Simulation summary

ωB97M-V/SMD//B3LYP-D4 run on zinc–oxygen bond breaking in Zn(OH)(H2O)2–OZn(OH)(H2O)2 on reaction with HCl in water (cluster model of an oxide of indium, gallium, zinc or tin, for example IGZO or ITO), 3 further explicit waters, etchant at 1 mol/L, its parts already together, a path on which the metal first binds the new group (remark: this method missed its lab check; includes the metal's uptake of water; the metal may hold too few waters; forms with a further bridge, which can be much lower, were left out) finished: ΔG of the reactant complex vs. separated reactants (25 °C) = -64.3 kJ mol⁻¹, G(TS1) − G(separated reactants) for Zn-Cl formation and Zn-O cleavage at 25 °C = -54.1 kJ mol⁻¹, Gibbs free energy change from the separated reactants to the bond-intact intermediate bearing a new non-water ligand on the metal center at 25 °C = -90.5 kJ mol⁻¹, Gibbs energy of the second transition state relative to the separated reactants (Zn-O forms and Zn-O breaks, 25 °C) = -46.0 kJ/mol, Gibbs free energy of the product complex relative to the separated reactants at 25 °C = -72.5 kJ mol⁻¹
LC-ωPBE-D3(BJ)/SMD//B3LYP-D4 run on splitting by F⁻, with water as the solvent, of the Ge–N bond in the Ge(OH)3-NH2 cluster used to model the oxidised surface of a nitride of germanium, 3 further explicit waters, etchant at 1 mol/L, associative path (remark: this method missed its lab check) finished: ΔG of the reactant complex vs. separated reactants (25 °C) = 24.9 kJ mol⁻¹, Gibbs free energy change at 25 °C from the separated reactants to transition state 1 (Ge-F bond-forming step) = 37.0 kJ mol⁻¹, relative free energy ΔG of the adduct IM1 at 25 °C (separated reactants taken as zero) = 22.8 kJ mol⁻¹, G(TS2) − G(separated reactants) for H transfer at 25 °C = 42.9 kJ mol⁻¹, relative Gibbs energy of the adduct INT2 (25 °C, separated reactants as zero) = 35.6 kJ mol⁻¹, G_rel of the 3rd TS (H transfer, T = 25 °C, zero at separated reactants) = 36.2 kJ mol⁻¹
ωB97M-V/SMD//B3LYP-D4 run on Si–N bond-breaking reaction between HF and Si(NHSiH3)2(NH2)-NH2 (silicon nitride in the cluster approximation) under aqueous conditions, 3 further explicit waters, etchant at 1 mol/L, associative path (remark: this method missed its lab check) finished: ΔG of the reactant complex vs. separated reactants (25 °C) = -1.0 kJ mol⁻¹, Gibbs free energy change at 25 °C from the separated reactants to transition state 1 (Si-F bond-forming step) = 12.6 kJ mol⁻¹, relative free energy ΔG of the adduct IM1 at 25 °C (separated reactants taken as zero) = -46.5 kJ mol⁻¹, relative Gibbs energy of the adduct INT2 (25 °C, separated reactants as zero) = -46.1 kJ mol⁻¹, ΔG_TS2 relative to the free reactants (Si-N breaking, T = 25 °C) = -27.4 kJ mol⁻¹, Gibbs free energy of the product complex relative to the separated reactants at 25 °C = -90.9 kJ mol⁻¹
r2SCAN-D4/SMD//B3LYP-D4 run on aqueous cleavage of the B-O bond of [B(OH)F2-OSiH3]⁻ (a cluster model of borosilicate glass) by acid hydrolysis with H3O⁺, 3 further explicit waters, etchant at 1 mol/L, dissociative path (remark: this method missed its lab check) finished: ΔG of the reactant complex vs. separated reactants (25 °C) = -1.9 kJ mol⁻¹, Gibbs energy of the first transition state relative to the separated reactants (B-O breaks, 25 °C) = 48.4 kJ/mol, free-energy change at 25 °C from the separated reactants to the intermediate with the bond broken and the site left vacant = 42.5 kJ mol⁻¹, Gibbs free energy of the product complex relative to the separated reactants at 25 °C = 7.4 kJ mol⁻¹
r2SCAN-D4/SMD//B3LYP-D4 run on breaking of the Si-N bond in a cluster model of SiCN, Si(CH3)(NH2)2-NHSiH3, by HF with H3O⁺ participation in the aqueous phase, 3 further explicit waters, etchant at 1 mol/L, its parts already together, associative path (remark: this method missed its lab check) finished: ΔG of the reactant complex vs. separated reactants (25 °C) = -38.3 kJ mol⁻¹, Gibbs free energy change at 25 °C from the separated reactants to transition state 1 (Si-F bond-forming step) = -27.1 kJ mol⁻¹, relative free energy ΔG of the adduct IM1 at 25 °C (separated reactants taken as zero) = -98.8 kJ mol⁻¹, relative Gibbs energy of the adduct INT2 (25 °C, separated reactants as zero) = -58.0 kJ mol⁻¹, relative Gibbs energy of intermediate 3 (adduct, 25 °C, separated reactants = 0) = -82.0 kJ mol⁻¹, Gibbs free energy of the product complex relative to the separated reactants at 25 °C = -142.5 kJ mol⁻¹
ωB97M-V/SMD//B3LYP-D4 run on [B(OH)3-F]⁻ + OH⁻ reaction (B–F bond cleavage, aqueous), 3 further explicit waters, etchant at 1 mol/L, dissociative path (remark: this method missed its lab check; continuum solvation is poor at so high a charge) finished: ΔG of the reactant complex vs. separated reactants (25 °C) = 34.6 kJ mol⁻¹, Gibbs energy of the first transition state relative to the separated reactants (B-F breaks, 25 °C) = 50.6 kJ/mol, free-energy change at 25 °C from the separated reactants to the intermediate with the bond broken and the site left vacant = 22.7 kJ mol⁻¹, G(TS2) − G(separated reactants) for the B–O bond-forming and H-transfer step at 25 °C = 58.6 kJ mol⁻¹, Gibbs free energy of the product complex relative to the separated reactants at 25 °C = 1.2 kJ mol⁻¹
PBE0-D3(BJ)/SMD//B3LYP-D4 run on aqueous cleavage of the Si-H bond of Si(OSiH3)3-H (a cluster model of silicon's native oxide) by acid hydrolysis with H3O⁺, 3 further explicit waters, etchant at 1 mol/L, associative path (remark: this method missed its lab check; probably too high, as the hydronium must stay beside the bond) finished: ΔG of the reactant complex vs. separated reactants (25 °C) = 37.0 kJ mol⁻¹, Gibbs free energy change at 25 °C from the separated reactants to transition state 1 (Si-O bond-forming step) = 100.3 kJ mol⁻¹, Gibbs free energy change for forming the intermediate adduct from the separated reactants at 25 °C = 96.7 kJ mol⁻¹, TS2 free energy referenced to the infinitely separated reactants (Si–H bond rupture and 2-fold H transfer, 25 °C) = 132.0 kJ mol⁻¹, Gibbs free energy of the product complex relative to the separated reactants at 25 °C = -34.2 kJ mol⁻¹
ωB97M-V/C-PCM//B3LYP-D4 run on aqueous reaction of the OH⁻ ion with Sn(OH)3-NHSn(OH)3 (a model cluster for the oxidised surface of tin nitride) that breaks the Sn–N bond, 3 further explicit waters, etchant at 1 mol/L, hydrolysis (remark: this method missed its lab check; includes the metal's uptake of water; the metal may hold too few waters; forms with a further bridge, which can be much lower, were left out) finished: ΔG of the reactant complex vs. separated reactants (25 °C) = -155.6 kJ mol⁻¹, Gibbs energy of the activated complex for tin–nitrogen bond rupture minus that of the isolated reactants at 25 °C = -101.4 kJ mol⁻¹, Gibbs free energy of the product complex relative to the separated reactants at 25 °C = -149.2 kJ mol⁻¹
ωB97M-V/SMD//B3LYP-D4 run on attack of HF2⁻, accompanied by NH4⁺, that cleaves the Ge–Si bond of GeH2(SiH3)-SiH3 (a molecular model of SiGe) in water, 3 further explicit waters, etchant at 1 mol/L, its parts already together, direct path with no adduct (remark: this method missed its lab check) finished: ΔG of the reactant complex vs. separated reactants (25 °C) = 25.9 kJ mol⁻¹, ΔG_TS vs. isolated reactants (Ge–F formation + Ge–Si scission + H transfer, T = 25 °C) = 165.0 kJ mol⁻¹, Gibbs free energy of the product complex relative to the separated reactants at 25 °C = 22.8 kJ mol⁻¹
ωB97M-V/SMD//B3LYP-D4 run on aqueous cleavage of the Si-N bond of Si(OH)2-NH in the ring Si(OH)2NH(SiH2NH) (a cluster model of silicon nitride) by water, 3 further explicit waters, in pure water, associative path (remark: this method missed its lab check) finished: ΔG of the reactant complex vs. separated reactants (25 °C) = 15.0 kJ mol⁻¹, Gibbs free energy change at 25 °C from the separated reactants to transition state 1 (Si-O bond-forming step) = 42.9 kJ mol⁻¹, Gibbs free energy change for forming the intermediate adduct from the separated reactants at 25 °C = 33.6 kJ mol⁻¹, Gibbs free energy of the product complex relative to the separated reactants at 25 °C = -93.8 kJ mol⁻¹
LC-ωPBE-D3(BJ)/SMD//B3LYP-D4 run on Ge-Ge bond breaking by HF in aqueous germanium etching (cluster model Ge(GeH3)2F-GeH3), 3 further explicit waters, etchant at 1 mol/L, direct path with no adduct (remark: this method missed its lab check) finished: ΔG of the reactant complex vs. separated reactants (25 °C) = 23.0 kJ mol⁻¹, activation free energy with respect to the isolated reactants at 25 °C (Ge–Ge scission with Ge–F formation and 4 H transfers) = 159.2 kJ mol⁻¹, Gibbs free energy of the product complex relative to the separated reactants at 25 °C = 20.9 kJ mol⁻¹
ωB97M-V/C-PCM//B3LYP-D4 run on aqueous Si–Br bond breaking by H2O with HF as promoter in SiH(SiH3)2–Br (cluster model for Si following halogen-based etching), 3 further explicit waters, etchant at 1 mol/L, associative path (remark: this method missed its lab check) finished: ΔG of the reactant complex vs. separated reactants (25 °C) = 32.4 kJ mol⁻¹, Gibbs free energy change for forming the intermediate adduct from the separated reactants at 25 °C = 21.4 kJ mol⁻¹, relative Gibbs energy of TS2 at 25 °C (Si-Br cleavage and 2 H transfers, separated reactants set to zero) = 27.8 kJ mol⁻¹, Gibbs free energy of the product complex relative to the separated reactants at 25 °C = 15.0 kJ mol⁻¹
ωB97M-V/C-PCM//B3LYP-D4 run on cleavage of the Si–Sn bond by aqueous OH⁻ in the SiF3-SnH3 cluster model of SiGeSn, 3 further explicit waters, etchant at 1 mol/L, associative path (remark: this method missed its lab check) finished: ΔG of the reactant complex vs. separated reactants (25 °C) = 40.5 kJ mol⁻¹, relative free energy ΔG of the adduct IM1 at 25 °C (separated reactants taken as zero) = -80.2 kJ mol⁻¹, ΔG_TS2 relative to the free reactants (Si-Sn breaking, T = 25 °C) = -69.7 kJ mol⁻¹, relative Gibbs energy ΔG of INT2 (bond cleaved, incoming group bound to the central atom, 25 °C, separated reactants as zero) = -85.4 kJ mol⁻¹, ΔG‡ for Si-O bond formation via TS3 measured from the separated reactants at 25 °C = -81.7 kJ mol⁻¹, free energy of the third intermediate, with the bond cleaved and a new group attached to the centre, with respect to the isolated reactants at 25 °C = -91.7 kJ mol⁻¹
ωB97M-V/SMD//B3LYP-D4 run on aqueous Al-O scission with H3PO4 as the etching species (Al(OH)F(H2O)-OAl(OH)2(H2O) cluster for Al2O3), 3 further explicit waters, etchant at 1 mol/L, a path on which the metal first binds the new group (remark: this method missed its lab check; includes the metal's uptake of water; the metal may hold too few waters; forms with a further bridge, which can be much lower, were left out) finished: ΔG of the reactant complex vs. separated reactants (25 °C) = -17.7 kJ mol⁻¹, Gibbs free energy change at 25 °C from the separated reactants to transition state 1 (Al-O bond-forming step) = 1.9 kJ mol⁻¹, Gibbs free energy change from the separated reactants to the bond-intact intermediate bearing a new non-water ligand on the metal center at 25 °C = -62.4 kJ mol⁻¹, Gibbs energy of the Al–O cleavage/H-transfer transition state TS2 at 25 °C relative to the reactants at infinite separation = -16.3 kJ mol⁻¹, Gibbs free energy of the product complex relative to the separated reactants at 25 °C = -30.0 kJ mol⁻¹
ωB97M-V/C-PCM//B3LYP-D4 run on splitting of Si(OSiH3)(CH3)2–OSiH3 (a cluster mimicking low-k organosilica) at the Si–O bond by F⁻ in water, 3 further explicit waters, etchant at 1 mol/L, direct path with no adduct (remark: this method missed its lab check) finished: ΔG of the reactant complex vs. separated reactants (25 °C) = 46.2 kJ mol⁻¹, relative free energy of the TS (Si-F formation and Si-O cleavage, separated reactants = 0, 25 °C) = 131.3 kJ mol⁻¹, Gibbs free energy of the product complex relative to the separated reactants at 25 °C = 64.6 kJ mol⁻¹
ωB97M-V/C-PCM//B3LYP-D4 run on aqueous In-Sb scission with HCl as the etching species (InCl2(H2O)-SbH2 cluster for InSb), 3 further explicit waters, etchant at 1 mol/L, its parts already together, a path on which the metal first binds the new group (remark: this method missed its lab check; includes the metal's uptake of water; the metal may hold too few waters) finished: ΔG of the reactant complex vs. separated reactants (25 °C) = 12.0 kJ mol⁻¹, Gibbs free energy change at 25 °C from the separated reactants to transition state 1 (In-Cl bond-forming step) = 28.4 kJ mol⁻¹, G_rel of the 1st intermediate (intact bond, new metal-bound group other than H2O, T = 25 °C, referenced to separated reactants) = -11.6 kJ mol⁻¹, free energy of the second transition state (2 hydrogen transfers) with respect to the isolated reactants at 25 °C = 82.9 kJ mol⁻¹, ΔG(separated reactants → Int2) at 25 °C, with the bond still intact and a new ligand other than water on the metal = 13.0 kJ mol⁻¹, Gibbs free energy of the product complex relative to the separated reactants at 25 °C = -14.1 kJ mol⁻¹
r2SCAN-D4/SMD//B3LYP-D4 run on the aqueous cleavage of the In-P bond of In(OH)2(H2O)-PH2 (a cluster model of InP) by water, 4 further explicit waters, in pure water, hydrolysis (remark: this method missed its lab check; includes the metal's uptake of water; the metal may hold too few waters) finished: ΔG of the reactant complex vs. separated reactants (25 °C) = -13.9 kJ mol⁻¹, Gibbs energy of the first transition state relative to the separated reactants (3 H transfers, 25 °C) = 62.4 kJ/mol, G_INT − ΣG(isolated reactants) at 25 °C for the intact-bond intermediate with nothing new on the metal apart from water = 20.5 kJ mol⁻¹, Gibbs free energy of the product complex relative to the separated reactants at 25 °C = 14.6 kJ mol⁻¹
PBE0-D3(BJ)/SMD//B3LYP-D4 run on Si–N bond-breaking reaction between HF2⁻ and a cluster mimicking silicon nitride (Si(OH)F2-NHSiH3) under aqueous conditions, 3 further explicit waters, etchant at 1 mol/L, associative path (remark: this method missed its lab check) finished: ΔG of the reactant complex vs. separated reactants (25 °C) = 7.8 kJ mol⁻¹, Gibbs free energy change at 25 °C from the separated reactants to transition state 1 (Si-F bond-forming step) = 26.4 kJ mol⁻¹, relative free energy ΔG of the adduct IM1 at 25 °C (separated reactants taken as zero) = 0.3 kJ mol⁻¹, G(TS2) − G(separated reactants) for H transfer at 25 °C = 6.6 kJ mol⁻¹, relative Gibbs energy of the adduct INT2 (25 °C, separated reactants as zero) = -5.9 kJ mol⁻¹, Gibbs free energy of the product complex relative to the separated reactants at 25 °C = -41.5 kJ mol⁻¹
ωB97M-V/SMD//B3LYP-D4 run on the aqueous cleavage of the Zn-O bond of Zn(OH)(H2O)2-OZn(OH)(H2O)2 (a cluster model of an oxide of In, Ga, Zn or Sn, such as IGZO or ITO) by Cl⁻, 3 further explicit waters, etchant at 1 mol/L, a path on which the metal first binds the new group (remark: this method missed its lab check; includes the metal's uptake of water; the metal may hold too few waters; forms with a further bridge, which can be much lower, were left out) finished: ΔG of the reactant complex vs. separated reactants (25 °C) = -4.0 kJ mol⁻¹, Gibbs free energy change at 25 °C from the separated reactants to transition state 1 (Zn-Cl bond-forming step) = 5.7 kJ mol⁻¹, Gibbs free energy change from the separated reactants to the bond-intact intermediate bearing a new non-water ligand on the metal center at 25 °C = -26.7 kJ mol⁻¹, Gibbs energy of the Zn–O cleavage/H-transfer transition state TS2 at 25 °C relative to the reactants at infinite separation = 10.0 kJ mol⁻¹, Gibbs free energy of the product complex relative to the separated reactants at 25 °C = -14.8 kJ mol⁻¹
r2SCAN-D4/SMD//B3LYP-D4 run on breaking of the Si-N bond of the SiN_x model cluster Si(NHSiH3)3-NH2 by the HF/H3O⁺ pair in water, 3 further explicit waters, etchant at 1 mol/L, its parts already together, associative path (remark: this method missed its lab check) finished: ΔG of the reactant complex vs. separated reactants (25 °C) = -28.4 kJ mol⁻¹, ΔG_TS1 vs. isolated reactants (Si–F bond making plus 2 H transfers, T = 25 °C) = -5.3 kJ mol⁻¹, relative free energy ΔG of the adduct IM1 at 25 °C (separated reactants taken as zero) = -57.4 kJ mol⁻¹, G(TS2) − G(separated reactants) for H transfer at 25 °C = -56.9 kJ mol⁻¹, relative Gibbs energy of the adduct INT2 (25 °C, separated reactants as zero) = -71.9 kJ mol⁻¹, ΔG(separated reactants → Si-N cleavage TS3) at 25 °C = -27.9 kJ mol⁻¹
DLPNO-CCSD(T)/CBS//B3LYP-D4 plus ωB97M-V/SMD solvation run on the aqueous cleavage of the Si-N bond of SiF3-NHSiH3 (a cluster model of silicon nitride) by two HF, 3 further explicit waters, etchant at 1 mol/L, its parts already together, associative path (remark: this method missed its lab check) finished: ΔG of the reactant complex vs. separated reactants (25 °C) = 33.7 kJ mol⁻¹, free energy of TS1 (Si–F formation with H transfer) relative to the isolated reactants at 25 °C = 38.9 kJ mol⁻¹, relative free energy ΔG of the adduct IM1 at 25 °C (separated reactants taken as zero) = 16.2 kJ mol⁻¹, relative Gibbs energy of the adduct INT2 (25 °C, separated reactants as zero) = -19.4 kJ mol⁻¹, ΔG(TS3) vs. separated reactants (Si–F formation, H transfer, 25 °C) = -7.2 kJ mol⁻¹, relative Gibbs energy of intermediate 3 (adduct, 25 °C, separated reactants = 0) = -60.1 kJ mol⁻¹
DLPNO-CCSD(T)/CBS//B3LYP-D4 plus ωB97M-V/SMD solvation run on aqueous Si-N scission with HF as the etching species (Si(OH)3-NHBH2 cluster for SiBN), 3 further explicit waters, etchant at 1 mol/L, associative path (remark: this method missed its lab check) finished: ΔG of the reactant complex vs. separated reactants (25 °C) = 22.4 kJ mol⁻¹, free energy of TS1 (Si–F formation with H transfer) relative to the isolated reactants at 25 °C = 65.8 kJ mol⁻¹, Gibbs free energy change for forming the intermediate adduct from the separated reactants at 25 °C = 43.3 kJ mol⁻¹, Gibbs energy of the Si–N cleavage/H-transfer transition state TS2 at 25 °C relative to the reactants at infinite separation = 77.2 kJ mol⁻¹, Gibbs free energy of the product complex relative to the separated reactants at 25 °C = -45.7 kJ mol⁻¹
ωB97M-V/C-PCM//B3LYP-D4 run on aqueous cleavage of the In-O bond of In(OH)2(H2O)-OGa(OH)2(H2O) (a cluster model of an oxide of In, Ga, Zn or Sn, such as IGZO or ITO) by HCl, 3 further explicit waters, etchant at 1 mol/L, its parts already together, a path on which the metal first binds the new group (remark: this method missed its lab check; includes the metal's uptake of water; the metal may hold too few waters; forms with a further bridge, which can be much lower, were left out) finished: ΔG of the reactant complex vs. separated reactants (25 °C) = -116.3 kJ mol⁻¹, Gibbs free energy change at 25 °C from the separated reactants to transition state 1 (In-Cl bond-forming step) = -73.2 kJ mol⁻¹, Gibbs free energy change from the separated reactants to the bond-intact intermediate bearing a new non-water ligand on the metal center at 25 °C = -139.2 kJ mol⁻¹, ΔG_TS2 relative to the free reactants (In-O breaking, T = 25 °C) = -97.0 kJ mol⁻¹, Gibbs free energy of the product complex relative to the separated reactants at 25 °C = -92.8 kJ mol⁻¹
ωB97M-V/SMD//B3LYP-D4 run on aqueous cleavage of the Si-N bond of Si(NHSiH3)3-NH2 (a cluster model of silicon nitride) by HO2⁻ (keeping its O-O bond), 3 further explicit waters, etchant at 1 mol/L, associative path (remark: this method missed its lab check) finished: ΔG of the reactant complex vs. separated reactants (25 °C) = 9.3 kJ mol⁻¹, Gibbs free energy change at 25 °C from the separated reactants to transition state 1 (Si-O bond-forming step) = 51.0 kJ mol⁻¹, relative free energy ΔG of the adduct IM1 at 25 °C (separated reactants taken as zero) = 32.0 kJ mol⁻¹, G(TS2) − G(separated reactants) for H transfer at 25 °C = 50.9 kJ mol⁻¹, relative Gibbs energy of the adduct INT2 (25 °C, separated reactants as zero) = 10.7 kJ mol⁻¹, ΔG‡ for Si-O bond formation via TS3 measured from the separated reactants at 25 °C = 49.2 kJ mol⁻¹
ωB97M-V/C-PCM//B3LYP-D4 run on aqueous cleavage of the Si-F bond of Si(OSiH3)(OH)2-F (a cluster model of fluorinated SiO2) by water, 3 further explicit waters, in pure water, associative path (remark: this method missed its lab check) finished: ΔG of the reactant complex vs. separated reactants (25 °C) = 10.5 kJ mol⁻¹, Gibbs free energy change at 25 °C from the separated reactants to transition state 1 (Si-O bond-forming step) = 39.3 kJ mol⁻¹, relative free energy ΔG of the adduct IM1 at 25 °C (separated reactants taken as zero) = 32.9 kJ mol⁻¹, G(TS2) − G(separated reactants) for H transfer at 25 °C = 54.4 kJ mol⁻¹, relative Gibbs energy of the adduct INT2 (25 °C, separated reactants as zero) = 53.4 kJ mol⁻¹, ΔG(separated reactants → Si-F cleavage TS3) at 25 °C = 78.2 kJ mol⁻¹
ωB97M-V/SMD//B3LYP-D4 run on the aqueous cleavage of the Ta-O bond of TaO(OH)2-OTaO(OH)2 (a cluster model of Ta2O5) by acid hydrolysis with H3O⁺, no further explicit waters, etchant at 1 mol/L, hydrolysis (remark: this method missed its lab check; includes the metal's uptake of water; the metal may hold too few waters; with so few waters the separated reactants lie too high, so the etchant seems too reactive; forms with a further bridge, which can be much lower, were left out) finished: ΔG of the reactant complex vs. separated reactants (25 °C) = -70.0 kJ mol⁻¹, Gibbs energy of the activated complex for tantalum–oxygen bond rupture minus that of the isolated reactants at 25 °C = -10.6 kJ mol⁻¹, Gibbs free energy of the product complex relative to the separated reactants at 25 °C = -16.9 kJ mol⁻¹
r2SCAN-D4/SMD//B3LYP-D4 run on aqueous-phase reaction of OH⁻ with Si(OH)F2-SiH3 (Si cluster model) that breaks the Si-Si bond, 3 further explicit waters, etchant at 1 mol/L, associative path (remark: this method missed its lab check) finished: ΔG of the reactant complex vs. separated reactants (25 °C) = -35.4 kJ mol⁻¹, ΔG_TS1 vs. isolated reactants (Si–O bond making plus 2 H transfers, T = 25 °C) = 11.3 kJ mol⁻¹, Gibbs free energy change for forming the intermediate adduct from the separated reactants at 25 °C = -49.1 kJ mol⁻¹, Gibbs energy ΔG of the second TS (silicon–silicon bond cleavage and hydrogen transfer) relative to the separate reactants at 25 °C = 0.6 kJ mol⁻¹, Gibbs free energy of the product complex relative to the separated reactants at 25 °C = -157.2 kJ mol⁻¹
ωB97M-V/SMD//B3LYP-D4 run on the aqueous oxidation of the Si-Si bond of Si(SiH3)(NH2)(OH)-SiH3 (a cluster model of silicon with nitrogen) by H2O2, 3 further explicit waters, etchant at 1 mol/L, multistep oxidation (remark: this method missed its lab check) finished: ΔG of the reactant complex vs. separated reactants (25 °C) = 35.0 kJ mol⁻¹, ΔG_TS1 vs. isolated reactants (Si–O bond making plus 4 H transfers, T = 25 °C) = 68.9 kJ mol⁻¹, Gibbs free energy change for forming the intermediate adduct from the separated reactants at 25 °C = -8.0 kJ mol⁻¹, ΔG(TS2) vs. separated reactants (Si–O formation, Si–Si and O–O scission, H transfer, 25 °C) = 52.3 kJ mol⁻¹, Gibbs free energy of the product complex relative to the separated reactants at 25 °C = -541.1 kJ mol⁻¹
r2SCAN-D4/SMD//B3LYP-D4 run on aqueous cleavage of the Ti-N bond of Ti(OH)3-NHTi(OH)3 (a cluster model of the oxidised surface of a nitride of Ti) by HO2⁻ (keeping its O-O bond), 3 further explicit waters, etchant at 1 mol/L, a path on which the metal first binds the new group (remark: this method missed its lab check; includes the metal's uptake of water; the metal may hold too few waters; forms with a further bridge, which can be much lower, were left out) finished: ΔG of the reactant complex vs. separated reactants (25 °C) = -64.3 kJ mol⁻¹, Gibbs free energy change at 25 °C from the separated reactants to transition state 1 (Ti-O bond-forming step) = -33.0 kJ mol⁻¹, G_rel of the 1st intermediate (intact bond, new metal-bound group other than H2O, T = 25 °C, referenced to separated reactants) = -56.8 kJ mol⁻¹, free energy of the second transition state (2 hydrogen transfers) with respect to the isolated reactants at 25 °C = -52.0 kJ mol⁻¹, ΔG(separated reactants → Int2) at 25 °C, with the bond still intact and a new ligand other than water on the metal = -66.7 kJ mol⁻¹, ΔG(separated reactants → Ti-N cleavage TS3) at 25 °C = -78.9 kJ mol⁻¹
PBE0-D3(BJ)/SMD//B3LYP-D4 run on Ge–H bond cleavage in the germanium cluster model GeH(GeH3)2-H by H2F3⁻ in aqueous solution, 3 further explicit waters, etchant at 1 mol/L, direct path with no adduct (remark: this method missed its lab check) finished: ΔG of the reactant complex vs. separated reactants (25 °C) = 29.4 kJ mol⁻¹, ΔG‡ vs. separated reactants (Ge–F formation, Ge–H cleavage, H transfer, 25 °C) = 135.9 kJ mol⁻¹, Gibbs free energy of the product complex relative to the separated reactants at 25 °C = 36.2 kJ mol⁻¹
PBE0-D3(BJ)/SMD//B3LYP-D4 run on Si-Ge oxidation reaction of Si(GeH3)(OH)2-GeH3 (a molecular model of SiGe) with aqueous peroxyacetic acid, 3 further explicit waters, etchant at 1 mol/L, multistep oxidation (remark: this method missed its lab check) finished: ΔG of the reactant complex vs. separated reactants (25 °C) = 12.7 kJ mol⁻¹, ΔG_TS1 vs. isolated reactants (Si–O bond making plus 2 H transfers, T = 25 °C) = 67.8 kJ mol⁻¹, Gibbs free energy change for forming the intermediate adduct from the separated reactants at 25 °C = 63.2 kJ mol⁻¹, ΔG(TS2) vs. separated reactants (Ge–O forming, Si–Ge and O–O breaking, 25 °C) = 58.6 kJ mol⁻¹, Gibbs free energy of the product complex relative to the separated reactants at 25 °C = -440.9 kJ mol⁻¹
ωB97M-V/C-PCM//B3LYP-D4 run on Ge–Ge bond-breaking reaction of F⁻ with Ge(GeH3)(SiH3)(OH)-GeH3, a cluster model for SiGe, in water, 3 further explicit waters, etchant at 1 mol/L, direct path with no adduct (remark: this method missed its lab check) finished: ΔG of the reactant complex vs. separated reactants (25 °C) = 29.1 kJ mol⁻¹, free energy at 25 °C of the bond-cleaved intermediate with a new group on the centre, relative to the isolated reactants = 100.3 kJ mol⁻¹, G(TS2) − G(separated reactants) for H transfer at 25 °C = 123.5 kJ mol⁻¹, Gibbs free energy of the product complex relative to the separated reactants at 25 °C = 35.3 kJ mol⁻¹